First-principles data

At the rev-vdW-DF2 level, the SiH₄ adsorbate on Ru(0001) precovered with acetylacetonate (acac) at an areal density of 2.5 nm⁻² (1.59 nm² cell, acac: acetylacetonate) (remark: an adsorbed state may be short-lived; only a state on top of the layer, and a chemisorbed one may have been missed; it may split as it lands) shows a Si-H bond length of the adsorbed species of 1.49 Å.
At the r²SCAN+rVV10 level, wurtzite-structure Ga₀.₇₅Sc₀.₂₅N with 2.08% of its cation sites occupied by In (zero stress, one Ga₃₅Sc₁₂InN₄₈ special quasirandom structure (SQS)) (remark: the same calculation in HSE06 missed its lab check) shows a calculated energy gap (counting any defect levels) of 2.75 eV.
According to rev-vdW-DF2//r²SCAN+rVV10, the reaction Hf(NMe2)4 → Hf(NMe2)3* + NMe2* (Hf(NMe2)4 = tetrakis(dimethylamido)hafnium) at a full inhibitor layer of 3-hexyne (bound by hexyne → C6H9* + ½ H2; 3.3 per nm²) on Mo (110), bare (1.54 nm² supercell) (remark: not checked against measurements; a structure isn't fully relaxed; from a constrained structure, not a true saddle) has a transition-state energy relative to the separated reactants of 2.92 eV, an activation barrier from the adsorbed state of 3.54 eV and a change in transition-state energy on inhibition, inhibited minus uninhibited, most favourable site on each surface of 5.66 eV.
At the r²SCAN-D4//ωB97X-D3(BJ) level, the gas-phase dissociative ionization e⁻ + Co(CO)2(NO)(NH3) → Co(CO)(NO)(NH3) + CO⁺ + 2 e⁻ (remark: not checked against measurements) shows a 0 K thermochemical threshold energy of 15.51 eV.
At the HSE06 level, a Si dangling bond (backed by two Ge and one Si) near the interface of HfO2/SiO2 on Si0.75Ge0.25(001) strained to Si (0.6 Å into the Si0.75Ge0.25 from interface 4, the lower (001) face of Si0.75Ge0.25 against SiO2, total charge 0, reaction: Si• + HF → Si-F + H) (remark: one path at one site in one model; a route with other bond changes is lower; the released atom ends up bonded, not free; not checked against measurements) shows a transition-state energy, E_TS, with the bare neutral dangling bond and HF in the gas phase as the energy zero of 1.69 eV.
At the r²SCAN + Boltzmann transport with a constant relaxation time level, ThCr2Si2-type SrPd₂Sb₂ (cell and coordinates from the r²SCAN meta-GGA) (remark: this method missed its lab check on Hall coefficients for a constant mean free path) shows a weak-field ordinary Hall coefficient at 295 K with the magnetic field along the a axis of 1.80 ×10⁻¹⁰ m³/C, a normal Hall coefficient at 295 K in a weak magnetic field parallel to c (negative for n-type conduction) of -0.834 ×10⁻¹⁰ m³/C and an ordinary ⟨R_H⟩ (295 K, B → 0, orientation average) of 0.923 ×10⁻¹⁰ m³/C.
According to optB88-vdW//rev-vdW-DF2, the reaction RhHF5* → RhF5* + H* on Rh(111) (remark: the same calculation in rev-vdW-DF2 missed its lab check) has an intrinsic activation energy of the surface step, from the adsorbed reactant of 0.04 eV.
At the ωB97M-V//ωB97X-D3(BJ) level, gaseous CHFI (name: fluoroiodomethyl radical) shows an energy change on structural relaxation of the cation after vertical ionization of -0.62 eV and an energy change of the anion on relaxation from the neutral geometry of -1.11 eV.
At the HSE06 on r²SCAN geometries level, a Ga atom (neighbours O at 1.79, 1.82 and 1.84 Å; nearest metal Ga at 2.67 Å; 1.87 Å from the defect) at an O vacancy (charge +1; the missing O was bonded to 2 Ga and 1 Zn; nearest metals Ga at 1.9 Å, Ga at 1.9 Å, Zn at 2.8 Å, Ga at 3.2 Å and Ga at 3.3 Å) in a-In–Ga–Zn–O with cation ratio In:Ga:Zn = 1:3:2 (remark: not checked against measurements; a learned potential made the glass; this method's Ga and In couplings were 30 to 70% too small in two measured radicals; the isotropic part lacks core polarization; this form is never the stable one in HSE06) shows an isotropic hyperfine parameter for ⁶⁹Ga of 629 MHz, a principal value of A(⁶⁹Ga) with the smallest magnitude of 568 MHz, a principal ⁶⁹Ga HFCC (middle in magnitude) of 572 MHz and a ⁶⁹Ga hyperfine principal value (largest in magnitude) of 747 MHz.
According to PBEsol (partly with r²SCAN force constants) + T-matrix and Boltzmann transport, C_Ga in zinc-blende GaAs [F-43m, #216] (charge state -1, free-carrier scattering neglected, defect concentration 1 × 10²⁰ cm⁻³, T = 300 K, RTA) (remark: the same calculation in r2SCAN missed its lab check on dopants that give free carriers; the defect's scattering is probably a little low; from a small supercell, whose images affect the defect strongly; the force constants are rough) has a frequency at which the cumulative κ_L reaches 50% of its total of 1.4 THz and a mean free path below which phonons carry 50% of the heat of 190 nm.
According to r²SCAN+rVV10, the reaction Si-O + H2O → Si-OH + H-O of one molecule with one Si-O bond in non-crystalline MgSiO₃ (site selected as typical, Si–O distance 1.62 Å, first shell of 4 O for the attacked Si and 2 Si for the leaving O, Si–O–Si = 122°) (remark: this method missed its lab check on reaction energies; a learned potential made the glass; other bonds change too; the search is unsure in glasses with a metal; the attacked bond doesn't fully break) has a Δ_rG at 25 °C and gas partial pressures of 1 bar each of 1.26 eV, a Δ_rG at 400 °C and gas partial pressures of 1 bar each of 1.92 eV and a Δ_rG at 900 °C and gas partial pressures of 1 bar each of 2.75 eV.
At the r²SCAN level, an O atom (bonded to 3 In and 1 Zn; 3.07 Å from the defect) at an O vacancy holding one H (charge +1; as H on metal; the missing O was bonded to 4 In; nearest metals In at 2.0 Å, In at 2.3 Å, In at 2.6 Å, In at 2.7 Å and Ga at 3.4 Å) in a-In–Ga–Zn–O with cation ratio In:Ga:Zn = 10:1:1 (remark: such values missed their lab check; a learned potential made the glass) shows a C_Q (e²qQ/h) of ¹⁷O of 3.63 MHz and a quadrupolar asymmetry of 0.62.